At the r2SCAN level, SrAl in Pmmn shows a plasma frequency ω$_{p}$ of 1.68 eV, a Fermi-surface rms average of v$_{F}$ of 2.78 ×10⁵ m/s, a ρ·λ of 52.3 ×10⁻¹⁶ Ω m², a ħω_p,min of 1.37 eV, a max. plasma freq. of 2.09 eV and an electrical resistivity times electron mean free path (ρ·λ) for transport along the best axis of 35.1 ×10⁻¹⁶ Ω m².
According to r2SCAN, TiIrP in P21/m has a plasma frequency ω$_{p}$ of 1.88 eV, a Fermi-surface rms average of v$_{F}$ of 2.30 ×10⁵ m/s, a ρ·λ of 34.6 ×10⁻¹⁶ Ω m², a ħω_p,min of 1.19 eV, a max. plasma freq. of 2.59 eV and an electrical resistivity times electron mean free path (ρ·λ) for transport along the best axis of 19.5 ×10⁻¹⁶ Ω m².
According to r2SCAN, Zn2Ga6Al3 in R-3m has a plasma frequency ω$_{p}$ of 9.15 eV, a Fermi-surface rms average of v$_{F}$ of 12.4 ×10⁵ m/s, a ρ·λ of 7.77 ×10⁻¹⁶ Ω m², a ħω_p,min of 7.35 eV, a max. plasma freq. of 9.93 eV and an electrical resistivity times electron mean free path (ρ·λ) for transport along the best axis of 6.75 ×10⁻¹⁶ Ω m².
At the r2SCAN level, Ac2AgIn3 in Cm shows a plasma frequency ω$_{p}$ of 2.53 eV, a Fermi-surface rms average of v$_{F}$ of 3.81 ×10⁵ m/s, a ρ·λ of 32.9 ×10⁻¹⁶ Ω m², a ħω_p,min of 2.14 eV, a max. plasma freq. of 2.75 eV and an electrical resistivity times electron mean free path (ρ·λ) for transport along the best axis of 28.9 ×10⁻¹⁶ Ω m².
According to r2SCAN, CaLa$_{2}$Co$_{9}$ in R-3m has a plasma frequency ω$_{p}$ of 2.97 eV, a Fermi-surface rms average of v$_{F}$ of 2.77 ×10⁵ m/s, a ρ·λ of 18.0 ×10⁻¹⁶ Ω m², a ħω_p,min of 2.63 eV, a max. plasma freq. of 3.13 eV and an electrical resistivity times electron mean free path (ρ·λ) for transport along the best axis of 14.9 ×10⁻¹⁶ Ω m².
At the r2SCAN level, MgPd6P in R-3 shows a plasma frequency ω$_{p}$ of 4.91 eV, a Fermi-surface rms average of v$_{F}$ of 5.59 ×10⁵ m/s, a ρ·λ of 12.2 ×10⁻¹⁶ Ω m², a ħω_p,min of 4.84 eV, a max. plasma freq. of 5.04 eV and an electrical resistivity times electron mean free path (ρ·λ) for transport along the best axis of 12.1 ×10⁻¹⁶ Ω m².
According to r2SCAN, TmRh₃B₂ in No. 191 has a plasma frequency ω$_{p}$ of 4.93 eV, a Fermi-surface rms average of v$_{F}$ of 5.85 ×10⁵ m/s, a ρ·λ of 12.5 ×10⁻¹⁶ Ω m², a ħω_p,min of 2.88 eV, a max. plasma freq. of 7.50 eV and an electrical resistivity times electron mean free path (ρ·λ) for transport along the best axis of 5.77 ×10⁻¹⁶ Ω m².
At the r2SCAN level, ScZn$_{2}$Ga in Cmcm shows a plasma frequency ω$_{p}$ of 3.36 eV, a Fermi-surface rms average of v$_{F}$ of 3.98 ×10⁵ m/s, a ρ·λ of 19.1 ×10⁻¹⁶ Ω m², a ħω_p,min of 2.16 eV, a max. plasma freq. of 4.28 eV and an electrical resistivity times electron mean free path (ρ·λ) for transport along the best axis of 12.8 ×10⁻¹⁶ Ω m².
At the r2SCAN level, LaPdPtIn in P-3m1 shows a plasma frequency ω$_{p}$ of 4.48 eV, a Fermi-surface rms average of v$_{F}$ of 6.01 ×10⁵ m/s, a ρ·λ of 15.7 ×10⁻¹⁶ Ω m², a ħω_p,min of 3.16 eV, a max. plasma freq. of 5.01 eV and an electrical resistivity times electron mean free path (ρ·λ) for transport along the best axis of 12.9 ×10⁻¹⁶ Ω m².
According to r2SCAN, Fe3Ni2Rh in Cmmm has a plasma frequency ω$_{p}$ of 5.57 eV, a Fermi-surface rms average of v$_{F}$ of 4.06 ×10⁵ m/s, a ρ·λ of 7.91 ×10⁻¹⁶ Ω m², a ħω_p,min of 4.80 eV, a max. plasma freq. of 6.01 eV and an electrical resistivity times electron mean free path (ρ·λ) for transport along the best axis of 6.61 ×10⁻¹⁶ Ω m².
At the r2SCAN level, Mn$_{4}$Co$_{4}$GeSi$_{3}$ in Pm shows a plasma frequency ω$_{p}$ of 2.93 eV, a Fermi-surface rms average of v$_{F}$ of 4.86 ×10⁵ m/s, a ρ·λ of 32.7 ×10⁻¹⁶ Ω m², a ħω_p,min of 2.72 eV, a max. plasma freq. of 3.03 eV and an electrical resistivity times electron mean free path (ρ·λ) for transport along the best axis of 29.2 ×10⁻¹⁶ Ω m².
According to r2SCAN, Ca5Au2In in I4/mcm has a plasma frequency ω$_{p}$ of 2.47 eV, a Fermi-surface rms average of v$_{F}$ of 3.51 ×10⁵ m/s, a ρ·λ of 30.1 ×10⁻¹⁶ Ω m², a ħω_p,min of 2.46 eV, a max. plasma freq. of 2.50 eV and an electrical resistivity times electron mean free path (ρ·λ) for transport along the best axis of 29.7 ×10⁻¹⁶ Ω m².
According to r2SCAN, Sc2ZnAl3 in Pmm2 has a plasma frequency ω$_{p}$ of 4.32 eV, a Fermi-surface rms average of v$_{F}$ of 5.62 ×10⁵ m/s, a ρ·λ of 15.6 ×10⁻¹⁶ Ω m², a ħω_p,min of 3.84 eV, a max. plasma freq. of 5.03 eV and an electrical resistivity times electron mean free path (ρ·λ) for transport along the best axis of 11.5 ×10⁻¹⁶ Ω m².
According to r2SCAN, Au7Zn3 in C2/m has a plasma frequency ω$_{p}$ of 7.60 eV, a Fermi-surface rms average of v$_{F}$ of 11.7 ×10⁵ m/s, a ρ·λ of 10.4 ×10⁻¹⁶ Ω m², a ħω_p,min of 7.03 eV, a max. plasma freq. of 8.16 eV and an electrical resistivity times electron mean free path (ρ·λ) for transport along the best axis of 9.21 ×10⁻¹⁶ Ω m².
At the r2SCAN level, Ca$_{3}$Mg$_{4}$Ge$_{4}$ in Immm shows a plasma frequency ω$_{p}$ of 1.27 eV, a Fermi-surface rms average of v$_{F}$ of 3.54 ×10⁵ m/s, a ρ·λ of 114 ×10⁻¹⁶ Ω m², a ħω_p,min of 0.70 eV, a max. plasma freq. of 1.48 eV and an electrical resistivity times electron mean free path (ρ·λ) for transport along the best axis of 86.4 ×10⁻¹⁶ Ω m².
According to r2SCAN+rVV10, CaIn4SnSe8 in R3m has a plasma frequency ω$_{p}$ of 1.80 eV, a Fermi-surface rms average of v$_{F}$ of 3.38 ×10⁵ m/s, a ρ·λ of 65.3 ×10⁻¹⁶ Ω m², a ħω_p,min of 1.67 eV, a max. plasma freq. of 2.04 eV and an electrical resistivity times electron mean free path (ρ·λ) for transport along the best axis of 53.1 ×10⁻¹⁶ Ω m².
At the r2SCAN+rVV10 level, La4AsP2O in Cmcm shows a plasma frequency ω$_{p}$ of 2.11 eV, a Fermi-surface rms average of v$_{F}$ of 3.34 ×10⁵ m/s, a ρ·λ of 39.4 ×10⁻¹⁶ Ω m², a ħω_p,min of 0.92 eV, a max. plasma freq. of 2.81 eV and an electrical resistivity times electron mean free path (ρ·λ) for transport along the best axis of 22.8 ×10⁻¹⁶ Ω m².
At the r2SCAN+rVV10 level, HfTe$_{2}$ in P6$_{3}$mc shows a plasma frequency ω$_{p}$ of 1.03 eV, a Fermi-surface rms average of v$_{F}$ of 2.96 ×10⁵ m/s, a ρ·λ of 161 ×10⁻¹⁶ Ω m², a ħω_p,min of 0.23 eV, a max. plasma freq. of 1.26 eV and an electrical resistivity times electron mean free path (ρ·λ) for transport along the best axis of 110 ×10⁻¹⁶ Ω m².
At the r2SCAN level, Ba$_{2}$Rh$_{3}$Ir$_{2}$B$_{4}$ in Fmmm shows a plasma frequency ω$_{p}$ of 3.00 eV, a Fermi-surface rms average of v$_{F}$ of 3.47 ×10⁵ m/s, a ρ·λ of 21.4 ×10⁻¹⁶ Ω m², a ħω_p,min of 2.62 eV, a max. plasma freq. of 3.25 eV and an electrical resistivity times electron mean free path (ρ·λ) for transport along the best axis of 18.6 ×10⁻¹⁶ Ω m².
At the r2SCAN level, TiInBi in Fddd shows a plasma frequency ω$_{p}$ of 2.60 eV, a Fermi-surface rms average of v$_{F}$ of 3.05 ×10⁵ m/s, a ρ·λ of 24.3 ×10⁻¹⁶ Ω m², a ħω_p,min of 2.08 eV, a max. plasma freq. of 2.90 eV and an electrical resistivity times electron mean free path (ρ·λ) for transport along the best axis of 19.4 ×10⁻¹⁶ Ω m².
According to r2SCAN, Sr2Cu6ZnAl in C2/m has a plasma frequency ω$_{p}$ of 4.01 eV, a Fermi-surface rms average of v$_{F}$ of 5.49 ×10⁵ m/s, a ρ·λ of 17.6 ×10⁻¹⁶ Ω m², a ħω_p,min of 3.35 eV, a max. plasma freq. of 4.35 eV and an electrical resistivity times electron mean free path (ρ·λ) for transport along the best axis of 15.2 ×10⁻¹⁶ Ω m².
At the r2SCAN level, ZnGeAs2 in R3m shows a plasma frequency ω$_{p}$ of 1.62 eV, a Fermi-surface rms average of v$_{F}$ of 4.39 ×10⁵ m/s, a ρ·λ of 86.5 ×10⁻¹⁶ Ω m², a ħω_p,min of 1.32 eV, a max. plasma freq. of 1.76 eV and an electrical resistivity times electron mean free path (ρ·λ) for transport along the best axis of 75.4 ×10⁻¹⁶ Ω m².
At the r2SCAN level, Sr$_{2}$Cu$_{6}$Sb$_{5}$ in I4/mmm shows a plasma frequency ω$_{p}$ of 3.02 eV, a Fermi-surface rms average of v$_{F}$ of 5.70 ×10⁵ m/s, a ρ·λ of 32.9 ×10⁻¹⁶ Ω m², a ħω_p,min of 2.47 eV, a max. plasma freq. of 3.26 eV and an electrical resistivity times electron mean free path (ρ·λ) for transport along the best axis of 29.0 ×10⁻¹⁶ Ω m².
At the r2SCAN level, Zr$_{6}$GaP$_{2}$ in P-62m shows a plasma frequency ω$_{p}$ of 2.36 eV, a Fermi-surface rms average of v$_{F}$ of 4.09 ×10⁵ m/s, a ρ·λ of 36.9 ×10⁻¹⁶ Ω m², a ħω_p,min of 1.68 eV, a max. plasma freq. of 3.33 eV and an electrical resistivity times electron mean free path (ρ·λ) for transport along the best axis of 19.3 ×10⁻¹⁶ Ω m².